- C4H6N2O4 in P-1, no. 2: r2SCAN+rVV10 energy separation between the two highest valence bands 0.02 eV
- Ti2Zn3Ga3 in Pmmm: r2SCAN titanium 3d occupation number per atom 3.3, EF-referenced center of mass of the occupied Ti 3d partial DOS -1.74 eV, zinc 3d occupation number per atom 9.9, EF-referenced center of mass of the occupied Zn 3d partial DOS -7.68 eV, gallium 4s occupation number per atom 1.2, EF-referenced center of mass of the occupied Ga 4s partial DOS -6.99 eV
- C11H18CdO10 in P-1: r2SCAN+rVV10 mean net atomic charge of Cd from Bader analysis 1.41 e, mean net atomic charge of H from Bader analysis 0.32 e, mean net atomic charge of C from Bader analysis 0.48 e, mean net atomic charge of O from Bader analysis -1.24 e
- Ac2MgMnS5 (actinium magnesium manganese sulfide) in Cmc2_1, no. 36: r2SCAN formation energy relative to the convex hull 2 meV atom⁻¹, energy of cohesion 5.00 eV per atom, mass per unit volume 5.50 g cm⁻³, formation energy E_f calculated with spin–orbit coupling (SOC) -2.025 eV per atom
- intermetallic MgRh2Bi in Fm-3m, no. 225: r2SCAN+SOC spin magnetization μ₀M 0.16 T
- Ba2Ni4Ga3Ge in P-4m2: r2SCAN optical dielectric constant (real part, 633 nm) -6.9, optical dielectric constant (imaginary part, 633 nm) 12
- intermetallic Ca4Au3In in Pmm2, no. 25: r2SCAN distance between the nearest gold and indium atoms 2.89 Å, distance between nearest gold atoms 2.90 Å, distance between the nearest calcium and gold atoms 3.04 Å
- Ba3ScNp2O9 (barium scandium neptunium oxide) in Cm, no. 8: r2SCAN+U mean net atomic charge of Ba from Bader analysis 1.59 e, mean net atomic charge of Sc from Bader analysis 2.10 e, mean net atomic charge of Np from Bader analysis 2.54 e, mean net atomic charge of O from Bader analysis -1.33 e